Calculated properties

Q: What does r2SCAN+rVV10 give for wurtzite ZnO with Li on 16.7% of the cation sites and Sc on 16.7% of the cation sites (stress-free, one quasi-random Zn32Li8Sc8O48 cell)?
A: The mean Born effective charge of O (perpendicular to c) is -2.08 e and the mean Born effective charge of O (along c) is -2.16 e.

Task: estimate the r2SCAN+rVV10 result for Ca/O co-substituted wurtzite AlN (4.17% of cation sites Ca, 4.17% of anion sites O) (no applied stress, one SQS realization with cell contents Al46Ca2N46O2).
Answer: mean Born effective charge of O (perpendicular to c) -2.18 e and mean Born effective charge of O (along c) -2.46 e

Task: estimate the r2SCAN+rVV10 result for (Li, Al)-codoped w-ZnO with Li on 4.17% and Al on 4.17% of cation sites (no applied stress, one SQS realization with cell contents Zn44Li2Al2O48).
Answer: mean Born effective charge of O (perpendicular to c) -2.05 e and mean Born effective charge of O (along c) -2.10 e

Q: What does r2SCAN+rVV10 give for (Na, In)-codoped w-ZnO with Na on 4.17% and In on 4.17% of cation sites (no applied stress, one SQS realization with cell contents Zn44Na2In2O48)?
A: The mean Born effective charge of O (perpendicular to c) is -2.08 e and the mean Born effective charge of O (along c) is -2.12 e.